- amorphous Al2O3 with 7.2 OH per nm², reaction CHO2* + H* → H2 + CO2* at a full inhibitor layer of HCOOH (bound by HCOOH + OH* → CHO2* + H2O; 4.5 per nm²), 1.11 nm² cell: transition-state theory on rev-vdW-DF2//r2SCAN+rVV10 (remark: r2SCAN+rVV10 missed its lab check on layers' densities and losses; one patch of a glass that a learned potential made; the initial surface has a lower form; the slab has a lower form; with estimated vibrations) log10(k<sub>f</sub>/s⁻¹) at 250 °C -3.2